{"formula": "reaction of Ta(CH3O)Br4 with CH3OH to form Ta(CH3O)2Br3 and HBr in the gas phase", "xc": "ωB97X-D3(BJ)", "R_Ta–Br (reacting bond in reactant 1) [Å]": 2.48, "Mayer bond order of the first reactant's reacting tantalum–bromine bond": 1.12, "Hirshfeld partial charge on the Ta atom of the first reactant [e]": 0.56, "reacting H-O bond distance in reactant 2 [Å]": 0.96, "Mayer bond order in reactant 2 of the H–O bond involved in the reaction": 0.98}